OrbMol (a learned potential, on PBE0 structures) predicts that CF2 leaving F2(H3SiO)Si-CF3 has a reaction barrier height ΔE‡ of 1.215 eV and a reaction energy ΔE of 0.512 eV.
OrbMol (a learned potential, on PBE0 structures) predicts that the insertion of GeHCl into H3C-SiH3 has an insertion barrier relative to separated reactants of 102.60 kJ mol⁻¹, a ΔE of reaction of -111.17 kJ mol⁻¹ and an ET − ES of the attacking species of 162.71 kJ mol⁻¹.
OrbMol (a learned potential, on PBE0 structures) gives the insertion reaction of AlCl with the H₃Si-Cl bond a complex binding energy of 15.76 kJ mol⁻¹, an insertion barrier relative to separated reactants of 73.06 kJ mol⁻¹ and a ΔE of reaction of -124.34 kJ mol⁻¹.
HSE06 + SOC gives Se-doped a-Ti₀.₅₀Ge₀.₅₀/Ge contact sample 1 (dopant on Ge site 3, layer 2, coordination: 1 Ti + 4 Ge) a segregation energy relative to the bulk of -1.97 eV and a ΦBn shift of -0.336 eV.